r2SCAN gives Sn_Ga in InGaZnO4 (IGZO) (P2/m) (Ga and Zn ordered in rows, charge +1, atom: Ga with 5 O at 1.88 to 2.25 Å, 3.2 Å from the defect) a Ga Bader charge q (ground state) of 1.92 e and a Ga Bader charge variation ΔQ with respect to the perfect lattice of -0.01 e.

r2SCAN gives F_N in hexagonal gallium nitride (charge state 0) a Bader charge of one Ga atom 1.9 Å from the defect center of 1.67 e, a Bader charge of one Ga atom 2.0 Å from the defect center of 1.64 e, a Bader charge of one Ga atom 2.3 Å from the defect center of 1.30 e, a N Bader charge averaged over 2 atoms located 2.6 Å from the center of the defect of -1.60 e, a Bader charge of one N atom 2.8 Å from the defect center of -1.59 e and a Bader charge of one Ga atom 2.8 Å from the defect center (lower value of the 2 types at that distance) of 0.99 e.

r2SCAN gives N on O's site next to interstitial Ga in β-Ga2O3 (C2/m) (charge 0, on the O site with 3 Ga at 1.84 to 1.94 Å) a Bader charge of one Ga atom 1.0 Å from the defect center of 1.25 e, a Ga Bader charge averaged over 2 atoms located 2.1 Å from the center of the defect of 1.82 e, a Bader charge of one O atom 2.2 Å from the defect center of -1.32 e, an O Bader charge averaged over 2 atoms located 2.3 Å from the center of the defect of -1.31 e, a Bader charge of one Ga atom 2.7 Å from the defect center of 1.94 e and a Ga Bader charge averaged over 2 atoms located 3.1 Å from the center of the defect of 1.92 e.